Simulation summary

Sb4Sr5V (#5) by r2SCAN -> volume 34 Å³/atom